Computed values

crystal	symmetry	method	remark	net magnetization [μB/atom]
Rb2CuAuI6	C2/m, No. 12	HSEsol	-	0.00
Ba2EuMoO6	Fm-3m, No. 225	r2SCAN	-	0.70
SrCo2P2	I4/mmm	PBEsol	the magnetic order is undecided	0.14
Li3TbBi2	P-3m1, No. 164	r2SCAN	4f moments left out	0.00